[HSE06 on r²SCAN geometries] amorphous In-Zn oxide (In:Zn = 1:1), H atom (neighbours Zn at 1.83 Å (which has 4 O), In at 1.95 Å (5 O), In at 2.00 Å (5 O); nearest O at 2.36 and 2.37 Å) at an O vacancy holding one H (charge -1; as H on metal; the missing O was bonded to 3 In and 1 Zn; nearest metals In at 1.7 Å, In at 2.3 Å, In at 2.5 Å, In at 2.5 Å and Zn at 3.5 Å) (remark: such values missed their lab check, which had only other elements; a learned potential made the glass; it may ionize in a larger cell; metals trap two of the electrons, and in HSE06 such forms are almost never as stable as charge +1): ²H quadrupole coupling C_Q (eQV_zz/h) = -0.041 MHz, asymmetry parameter of the nuclear quadrupole interaction = 0.69
[rev-vdW-DF2//r²SCAN+rVV10] ZnMe2 adsorbed on Si(100)-(2×1), with one H on each dimer atom, coverage 0.85 per nm², reacted: split into ZnCH3 (on Si) and CH3 (on Si), 1 Zn-C bond opened (remark: not checked against measurements; other products may be lower): reactive adsorption energy from the gas (negative if exothermic) = -0.52 eV
[RPBE] W on Nb(110) in pseudomorphic registry (remark: the same calculation in r2SCAN+rVV10 missed its lab check on wetting): wetting energy per atom for monolayer 1 (relative to unstrained bulk metal, negative if wetting is favorable) = 0.52 eV, energy change per atom on transferring metal from its unstrained bulk to monolayer 2 = 0.05 eV, energy change per atom on transferring metal from its unstrained bulk to monolayer 3 = 0.11 eV, formation energy of the first monolayer per unit area, from the bulk metal and the bare substrate = 1.07 J/m², cohesive energy per atom of the first monolayer on the substrate, including film–substrate bonding, vs. free atoms (positive = bound) = 7.13 eV, energy change per atom on swapping the first monolayer with the substrate's outermost layer = -0.51 eV
[r²SCAN-D4//PBE0-D3(BJ)] gas-phase reaction MoO2(tBu-amd)2 + H2 → MoO2H(tBu-amd) + HtBu-amd, tBu-amd: N,N'-di-tert-butylacetamidinato (remark: not checked against measurements): enthalpy of activation at 298 K (one step, relative to separated reactants) = 128.3 kJ/mol
[r²SCAN+rVV10] P42/nmc HfO2 with 75 cation% Zr layered plane by plane into adjacent cation planes normal to the polar phase's c-axis, relaxed lattice, Zr24Hf8O64 simulation cell: density (ρ) = 7.206 g/cm³, effective polar optical phonon frequency = 193 1/cm
[r²SCAN on r²SCAN+rVV10 geometries] HfO2(-111) (monoclinic, hydroxylated, 2.3 terminal OH nm⁻² + 2.3 bridging OH nm⁻²), N atom (bonded to 2 H and C, and to Hf of the surface) of intact adsorbed (3-aminopropyl)triethoxysilane, surface coverage 0.76 nm⁻² (remark: partly dissociated, with a bond stretched by over 18%; a bond of the surface opens): Q_Bader of N (ground state) = -1.23 e, Bader atomic charge q(N) in the core-hole final state, hole charge counted = -1.26 e, Bader electrons gained by the adsorbate upon core-hole creation (overestimates the charge transfer) = 0.17
[PBE0-D3(BJ)//ωB97X-D3(BJ)] gas-phase ion-pair formation e⁻ + InMe(tBu) → In(tBu)⁺ + CH3⁻ + e⁻ (remark: not checked against measurements): thermochemical threshold E_th(0 K) = 7.53 eV
[r2SCAN meta-GGA] Ti at the coincidence interface of Mo(110) with Ti-terminated TiN(111), one solute atom per 0.98 nm², matched at 14:13 surface cells, rotated by 0.8°, TiN strained by 0.2% and -2.7% (remark: not checked against measurements; an idealized interface, with no sites tried inside the TiN): surface segregation energy E_seg^surf relative to substitution in bulk Mo, solute on the Mo fracture surface (negative if bound) = -0.11 eV
[transition-state theory on optB88-vdW//r²SCAN+rVV10] bare molybdenum(110), reaction Mo-[C5H13O2Si]* + MoO2Cl2 → Mo-MoOCl2(O[C5H13O2Si])* at a full inhibitor layer of trimethoxy(propyl)silane (bound by Si(nPr)(OMe)3 → SiC5H13O2* + CH2O* + ½ H2; 2.0 per nm²), 1.54 nm² supercell, gas pressure 10 Pa (remark: not checked against measurements; from a constrained structure, not a true saddle; the adsorbed precursor is ionized, so this holds only at about one per cell; the top may be a constrained point on the way into the layer; with estimated vibrations): log10 of the forward rate constant from the adsorbed state (s⁻¹) at 400 °C = 8.5
[r2SCAN meta-GGA] N at the (11-22)[1-100] symmetric tilt grain boundary in hcp Ru, one solute atom per 0.95 nm² (remark: not checked against measurements; the host has moments that may be an artifact): free-surface segregation energy, ΔE_seg^FS, relative to interstitial solute in bulk Ru, for the lowest-energy site on either fracture surface (negative = segregation favored) = -2.80 eV
[optB88-vdW//r²SCAN+rVV10] native oxide of molybdenum, modeled as amorphous MoO3 with 4.1 OH per nm², reaction aniline → C6H7N(H)* (in which the surface's O-H bond parts, with what it took from the surface in brackets), 1.46 nm² supercell (remark: not checked against measurements; one patch of a glass that a learned potential made): reaction energy to the adsorbed products, relative to the separated reactants = -1.27 eV
[LC-ωPBE-D3(BJ)/SMD//B3LYP-D4 with no outer waters] aqueous conversion of [Cu(N2H4)(H2O)5]²⁺ (octahedral, doublet, ligand bound by 1 amine N) to [Cu(N2H4)(H2O)4]²⁺ (square pyramidal, doublet, ligand bound by 1 amine N), balanced by liquid water; ligand, in any protonation state: hydrazine (remark: not checked against measurements): standard Gibbs energy change (ΔG°, 25 °C) = -2.6 kJ/mol
[r²SCAN ΔSCF on r²SCAN+rVV10 geometries] clean α-Al2O3(0001), Ga atom (bonded to 3 C, and to O of the surface) of intact adsorbed GaEt3, surface coverage 0.73 nm⁻² (remark: its lab check passed, but had no case like this; its calibration, in a metal, may not carry over; at best metastable, as a reacted form is lower): Ga 2p3/2 binding energy (referenced to the vacuum level of the adsorbate-free surface, calibrated to one measured line) = 1122.33 eV
[r²SCAN-D4//ωB97X-D3(BJ)] gas-phase dissociative ionization e⁻ + Si(nPr)Cl → SiCl⁺ + nPr + 2 e⁻ (remark: not checked against measurements): thermochemical threshold E_th(0 K) = 10.18 eV
[LAK on r²SCAN geometries] amorphous InGaZnO4 (cooled at 270 K/ps), Zn atom (bonded to 4 O; 3.01 Å from the defect) at interstitial H (charge -1; as a hydroxyl; nearest metals Zn at 2.4 Å, Zn at 2.4 Å, In at 2.5 Å, Ga at 2.6 Å and In at 2.6 Å) (remark: such values missed their lab check; a learned potential made the glass; metals trap two of the electrons, and in HSE06 such forms are almost never as stable as charge +1): ⁶⁷Zn quadrupolar coupling constant C_Q = 25.9 MHz
[r2SCAN meta-GGA] a-InGaO (In:Ga = 1:5), O atom (bonded to 1 In and 3 Ga; 2.55 Å from the defect) at interstitial H (charge -1; as a hydroxyl; nearest metals Ga at 2.3 Å, Ga at 2.4 Å, In at 2.6 Å, Ga at 2.8 Å and Ga at 3.0 Å) (remark: such values missed their lab check; a learned potential made the glass; metals trap two of the electrons, and in HSE06 such forms are almost never as stable as charge +1): nuclear quadrupole coupling constant C_Q of ¹⁷O = -2.62 MHz, asymmetry parameter of the nuclear quadrupole interaction = 0.87